Computed values

Formula  System  Method  Remark  Migration barrier of the Ru vacancy (along [2-1-10]) [eV]  Migration barrier of the Ru vacancy (along [01-10]) [eV]  Migration barrier of the Ru self-interstitial (along [2-1-10]) [eV]  Migration barrier of the Ru self-interstitial (along [01-10]) [eV]
Ru self-diffusion along the coincidence interface of Ru(0001) with Ti-terminated TiN(111)  matched at 16:13 surface cells, rotated by 13.9°, TiN strained by 0.3% and 0.3%  r2SCAN meta-GGA  this method missed its lab check; an idealized interface  2.26  2.26  1.35  1.35